Computed values

formula & space group & case & method & remark & result \\
\hline
zinc blende GaN co-doped with 8.33% Li and 8.33% P on the cation sites & - & no applied stress, one SQS realization with cell contents Ga40Li4P4N48 & HSE06 on r2SCAN+rVV10 geometries & not checked against measurements & valence band top measured from that of the wurtzite phase, using anion alignment 0.42 eV; CBO with respect to the wurtzite phase (anion-aligned, positive if higher than in wurtzite) 0.37 eV \\
vapor-phase ligand metathesis of SiF4 with SiH(CH3)3 giving SiHF3 and SiF(CH3)3 & - & - & PW6B95-D3(BJ)//ωB97X-D3(BJ) & not checked against measurements & Δ‡H at 298 K (singlet PES, referenced to separated reactants) 133.9 kJ mol⁻¹ \\
Al5O12Y3 garnet & - & point defect Ce_Al, 16a site, CN = 6 (O), d_avg = 1.92 Å & DD-RSH-CAM & not checked against measurements & ZPL energy for hole capture by the 0 charge state 5.00 eV; lattice relaxation energy for hole capture by the 0 charge state 1.37 eV; avg. phonon energy (h⁺ capture at q = 0) 79 meV; lower-bound Huang-Rhys factor for capture of a hole by the defect with charge 0 17.3; classical barrier ΔE_b for non-radiative hole capture in the 0 charge state 2.40 eV; E_em (radiative h⁺ capture, initial charge 0) 3.63 eV \\
4H-CSi & P6_3mc, hexagonal & Cl_C–N_C complex, 4H polytype, charge -1, spin 1/2, on the hexagonal site of C and the hexagonal site of C, about C1 symmetry, nucleus: C with 4 Si at 1.84 to 1.90 Å, 1.84 Å from the atom with the most spin & r2SCAN on HSE06 geometries & in a test radical the isotropic part was over 25% off the all-electron value & A_iso(¹³C) 32.2 MHz; dipolar ¹³C hyperfine coupling constant T (A∥ = a_iso + 2T) 1.98 MHz \\
W & Im-3m, cubic & periodically ordered alloy containing 1 Sb_W per 16 W lattice sites, uncharged W15Sb ordered cell, symmetry Pm-3m, pulled along [100] under uniaxial stress & r2SCAN meta-GGA & - & spacing of the W-W neighbours stretched most by the load at 12.5% strain in tension 3.690 Å; spacing of the W-W neighbours stretched most by the load at 15% strain in tension 3.784 Å; spacing of the W-W neighbours stretched most by the load at 17.5% strain in tension 3.864 Å \\
monoclinic O2Zr & P2_1/c, monoclinic & Nb_Zr–F_i complex, charge -2, spin 1, about C1 symmetry, nucleus: Nb with 7 O at 2.07 to 2.35 Å, part of the defect and with the most spin & HSE06 hybrid DFT & transition-metal guests' couplings missed their lab check; much of the isotropic part may be the PAW potential's error; the PAW potential put a test molecule's isotropic part far off; the orbital term is left out, and may be large & smallest-magnitude principal value of the ⁹³Nb hyperfine tensor -197 MHz; intermediate-magnitude principal value of the ⁹³Nb hyperfine tensor -248 MHz; principal component of A(⁹³Nb) with the largest absolute value -257 MHz; core contribution to the ⁹³Nb Fermi contact term -42.7 MHz \\
amorphous oxide with a metal composition of In:Ga:Zn = 1:1:2 & - & O atom (bonded to 1 In and 3 Zn; 3.35 Å from the defect) at an O vacancy with one H 2.4 Å away (charge -1; as H on metal; the missing O was bonded to 1 In, 1 Ga and 2 Zn; the metals nearest to the vacant site are Zn at 1.5 Å, Zn at 1.6 Å, In at 2.0 Å, Ga at 3.0 Å and Ga at 3.6 Å) & r2SCAN meta-GGA & such values missed their lab check; a learned potential made the glass; it may ionize in a larger cell; metals trap two of the electrons, and in HSE06 such forms are almost never as stable as charge +1; includes a lasting rearrangement of the glass & nuclear quadrupole coupling constant C_Q of ¹⁷O 1.74 MHz; asymmetry parameter η of the electric field gradient tensor 0.78 \\
3C-SiC crystal (F-43m) with 1.5×10²¹ zinc atoms per cubic centimeter incorporated on 3.12% of its carbon sites & - & neutral dopants on a regular lattice, r2SCAN cell of the dopant-free crystal, SOC off & r2SCAN meta-GGA & not checked against measurements & ΔE_C on doping (host-core aligned) 0.097 eV; Bloch character retained by the conduction band edge 95 %; atom-projected weight of Zn at the conduction band edge E_C 3.7 %; CBM spin splitting (minority − majority) 0.036 eV \\
beta-Ga2O3 & C2/m, monoclinic & point defect Fe_Ga, Ga octahedral site, q=+1, 2 unpaired spins, no phonon scattering by free carriers, 1E20 cm-3, T=300 K, relaxation-time approx. & r2SCAN + T-matrix and Boltzmann transport & this method missed its lab check on dopants that give free carriers; the defect's scattering is probably a little low; leaves out scattering by the defect's spin or reorientation; the change in the bonds probably reaches beyond the atoms calculated & frequency below which phonons carry 50% of the heat 2.2 THz; cutoff phonon mean free path for 50% accumulation of κ_lat 85 nm \\
indium zinc oxide (amorphous, 1 In per 3 Zn) & - & O atom (bonded to 1 In and 3 Zn; 3.32 Å from the defect) at an O vacancy with one H 3.4 Å away (charge -1; as H on metal; the missing O was bonded to 3 In and 1 Zn; the metals nearest to the vacant site are In at 1.7 Å, Zn at 2.0 Å, Zn at 2.2 Å, Zn at 2.7 Å and Zn at 3.0 Å) & r2SCAN meta-GGA & such values missed their lab check; a learned potential made the glass; it may ionize in a larger cell; metals trap two of the electrons, and in HSE06 such forms are almost never as stable as charge +1 & nuclear quadrupole coupling constant C_Q of ¹⁷O 3.14 MHz; asymmetry parameter η of the electric field gradient tensor 0.85 \\
the gas-phase reaction GaBr3(py) → GaBr3 + pyridine & - & py: pyridine & a collision-limit estimate on ωB97M(2)//PBE0-D3(BJ) & not checked against measurements & upper-limit estimate of log10(k_∞ / s⁻¹) at T = 200 °C 2.9; upper-limit estimate of log10(k_∞ / s⁻¹) at T = 300 °C 5.6; upper-limit estimate of log10(k_∞ / s⁻¹) at T = 400 °C 7.5 \\
alpha-Al2O3 & - & point defect Ca_Al, charge 0, spin 1/2, about C1 symmetry, nucleus: O with 4 Al at 1.84 to 1.98 Å, 4.92 Å from the atom with the most spin & HSE06 hybrid DFT & - & p-projected spin magnetization within the atom's PAW sphere 0.018 electrons \\
cubic Al2Pt & Fm-3m, cubic & aluminum vacancy (V_Al) diffusion, host-atom diffusion & RPBE on r2SCAN geometries & not checked against measurements; activation energies built on it missed their lab check & migration barrier in all three dimensions 0.91 eV \\
2HF-mediated cleavage of the Si–N bond in the SiO_xN_y cluster Si(OSiH3)2(NH2)–NHSiH3 in aqueous solution & - & reactants plus 3 explicit H2O, preformed etchant complex conc. 1 M, associative mechanism & ωB97M-V/SMD//B3LYP-D4 & this method missed its lab check & relative free energy of the product complex (PC) at 25 °C, with the sum of the isolated reactants set to zero -58.3 kJ mol⁻¹ \\
NH2/H-terminated AlN(10-10) (one NH2 on each surface Al, one H on each surface N) & - & band of the N-H stretch of NH bonded to Al and Hf (one mode per cell) at the reacting site after the step N-H* + N-Hf(NH2)3* → (N)2Hf(NH2)2* + NH3 (earlier: HfCl4 binds at N-H and loses Cl as HCl, then NH3 replaces the grafted group's Cl with NH2, releasing HCl (three times)), 0.9 nm² supercell & DFT (PBEsol) & the product may have lower forms & harmonic vibrational frequency 3463 cm-1 \\
bilayer of BiTeCl (Te-Bi-Cl from the bottom) on BiTeCl (Cl-Bi-Te from the bottom) midway between AcB CaB and AcB AbC stacking & - & anion positions in capital letters, lowest atomic plane first & optB86b-vdW & not checked against measurements; sensitive to the choice of valence shells & energy relative to AcB CaB stacking 25.06 meV per unit cell; interlayer spacing d (between the facing atomic planes) 3.325 Å \\